ReB3 (rhenium triboride) in P-6m2, #187, compare: mixture by BEEF-vdW against the same mixture => ΔE vs. competing-phase mixture (BEEF-vdW) 31 meV per atom
Mn2IrB2 in Cmmm, #65 by r2SCAN => maximum local magnetic moment 2.83 μ_B, magnetic polarization J 0.00 T, unsigned degree of spin polarisation at E_F 0.00 %, FM stabilisation energy against the most favourable competing order -12 meV per magnetic atom
Cu2Ti3Ta2O13 in C2/c, neutral O vacancy, O-rich by r2SCAN+U => formation energy 2.69 eV
Os3AsP5 in Pmn2_1, #31 by r2SCAN+rVV10 => B_0 220 GPa
VMo7Ge6Si10 in Pmma, #51 by r2SCAN => ρ 7.16 g/cm^3, energy relative to the most stable decomposition products 42 meV per atom, cohesive energy (E_coh) 5.07 eV/atom, electronic DOS g(E_F) 0.16 per eV per atom
KLiAgSbSe2S2(1 0 0) surface in C2, #5 by r2SCAN+rVV10 => VBM depth below vacuum 5.62 eV
BeReON2H in Pm by HSE06 => calculated bandgap energy 1.24 eV
BeAl3SiAs5 in P2, Ga on Si's site by derived from HSE06, and from a hydrogen-like model (on r2SCAN's band mass), and from the study of a defect (r2SCAN, against HSE06's band edges) => E_f(ionized Ga, E_F = E_VBM) -0.76 eV
La3Pd4H12 in Im-3m by r2SCAN => B_0 99 GPa
Pb8Tb18RuI18 in P-3m1, #164 by r2SCAN+rVV10 (remark: 4f moments left out; the magnetic order is undecided) => unsigned degree of spin polarisation at E_F 10 %
AgIn8GaAl6O24 in P3m1, #156 by r2SCANh => calculated bandgap energy 1.87 eV
Cd10P2O4S9F4(0 0 1) surface in I-4, #82 by band alignment in G0W0 (on r2SCAN's bands) => E_vac − E_VBM (G0W0, lowest-energy surface) 8.46 eV, electron affinity from one-shot GW 5.88 eV
HgSn13Se26 in R-3, #148 by r2SCAN+rVV10 => net magnetic moment μ 0.00 μ_B/atom
Ti3GeSiN6(0 0 1) surface in P2_1/m, #11 by r2SCAN => surface energy per unit area 0.07 J m⁻²
Ag2Cd3Br8 in R-3m, #166 by HSE06 => calculated bandgap energy 3.06 eV
spinel cobalt(II) chromite(1 1 1) surface by r2SCAN => surface energy per unit area 1.91 J m⁻²
Ho2ScHfRe6Os2 in P3m1, (10-11) surface by PBEsol => surface energy per unit area 2.74 J m⁻²
B2 FeCo in Pm-3m by r2SCAN => calculated bandgap energy 0.00 eV [measured: FeCo (phase not stated): band gap 0 eV (metallic, no gap)]
ordered Hg0.5Cd0.5Te0.5Se0.5 in I2_12_12_1, #24 by r2SCAN+rVV10 => formation energy -0.40 eV/atom
LiBaP in P6_3/mmc, #194 by r2SCAN+rVV10 => ρ 3.82 g/cm^3, energy relative to the most stable decomposition products -41 meV per atom, cohesive energy (E_coh) 3.58 eV/atom
Li4TlBiO6 in C2 by G0W0 from r2SCAN (with r2SCAN's spin-orbit coupling added) => calculated direct bandgap E_g,dir (G0W0 with SOC) 2.70 eV, calculated ΔE_g (direct minus fundamental, SOC-corrected G0W0) 0.30 eV
CuSc7S6 in R-3, #148 by r2SCAN => ρ 3.79 g/cm^3, energy relative to the most stable decomposition products 15 meV per atom, cohesive energy (E_coh) 5.40 eV/atom, electronic DOS g(E_F) 0.38 per eV per atom
Lu2BiO2 in P-3m1, #164 by r2SCAN+rVV10 => formation energy -2.83 eV/atom
Li4BeAl6SiO8N4 in Pmn2_1, #31 by r2SCAN+rVV10 => atomic volume 9.7 Å3/atom